Calculated properties

Crystal	Space group	System	Theory	Remark	Result
a-In–Ga–Zn–O with cation ratio In:Ga:Zn = 1:1:2	-	In atom (bonded to 6 O; 2.34 Å from the defect) at an O vacancy (charge +2; the missing O was bonded to 2 In and 2 Zn; nearest metals Zn at 1.8 Å, In at 2.3 Å, In at 2.3 Å, Zn at 2.8 Å and Ga at 3.3 Å)	r2SCAN	not checked against measurements; a learned potential made the glass; without the cell's charged background, about 0.2 eV higher per unit of positive charge; with the core hole its sign may differ	initial-state In 1s binding-energy shift (relative to its element's mean in the defect-free film) 0.67 eV; initial-state In 1s binding-energy shift (relative to the same atom without the defect) 0.27 eV
zinc-blende gallium arsenide	-	B on the Ga site neighboring a Ga monovacancy, charge 0, spin 3/2, about Cs symmetry, nucleus: As with 3 Ga at 2.46 Å, 3.89 Å from the atom with the most spin, mean of 2 alike	HSE06	the ground state is unsure; the isotropic part lacks core polarization; in a test radical the isotropic part was over 25% off the all-electron value	principal ⁷⁵As hyperfine value (smallest in size) 120 MHz; principal ⁷⁵As hyperfine value (middle in size) 120 MHz; principal ⁷⁵As hyperfine value (largest in size) 234 MHz
the reaction Ir(cod)(Cp)* → Ir(cod)* + (Cp)* on Ir(211) precovered with 7.7 NH per nm²	-	1.82 nm² cell, cod: 1,5-cyclooctadiene	optB88-vdW//rev-vdW-DF2	the same calculation in rev-vdW-DF2 missed its lab check on clean surfaces' barriers; an adsorbate's ring lies on the surface, and has nearly left its metal; a lower path may have been missed; DFT didn't follow the whole path	activation barrier from the adsorbed reactant 1.68 eV
HfZrO4	Pc	Al on Zr's site next to Si on Hf's site, polar orthorhombic phase, Hf and Zr in alternate (001) planes, charge -1, C1 symmetry	HSE06 at r²SCAN's lattice	-	mean distance from Si to 3 O neighbours (for the defect's Si, 96-site cell, one k-point) 1.751 Å
amorphous Al2O3 on amorphous InGa3Zn2O8	-	Ga atom (bonded to 4 O at 1.85 to 1.92 Å and 1 H at 1.95 Å; bonded to the added H; 1.0 Å into the amorphous InGa3Zn2O8 from the interface) at an O vacancy with added 2 H (charge +2; 0.1 Å into the amorphous Al2O3 from the interface) in a stack	HSE06	one small model of the interface; includes a wider rearrangement of the stack	intrinsic-atomic-orbital (IAO) charge of Ga (ground state) 1.05 e
amorphous In-Ga-Zn oxide (In:Ga:Zn = 3:1:1)	-	O atom (bonded to 1 In and 2 Ga; to 2 In and 2 Ga without the defect; 3.60 Å from the defect) at an O vacancy holding one H (charge +1; as H on metal; the missing O was bonded to 2 In and 2 Zn; nearest metals Zn at 1.7 Å, Zn at 1.8 Å, In at 2.5 Å, In at 2.7 Å and Zn at 3.6 Å)	HSE06 on r²SCAN geometries	such values missed their lab check; a learned potential made the glass	quadrupole coupling C_Q of ¹⁷O 5.17 MHz
B diffusion in bulk Mo	-	-	RPBE	the same calculation in r2SCAN missed its lab check	activation energy including any defect formation 1.20 eV
silanol-terminated SiO2(101) in the α-cristobalite structure, αOH = 4.9 OH/nm² (single silanols only)	-	reaction O-Mn(iPr-amd)* + H2O → O-Mn(OH)* + HiPr-amd (co-reactant's ligand exchange; following O-H* + Mn(iPr-amd)2 → O-Mn(iPr-amd)* + HiPr-amd; the grafted Mn is bonded to one O and one OH of the surface; iPr-amd = N,N'-diisopropylacetamidinato), 1.63 nm² simulation cell	transition-state theory on ωB97M-V//r²SCAN+rVV10	r2SCAN+rVV10 missed its lab check on barriers; a higher saddle may lie on the way; a lower path may exist; the products lie above the transition state; the saddle may be that of another motion	log10 of the rate constant of crossing the barrier in s⁻¹ (from the adsorbed state, 400 °C) 10.6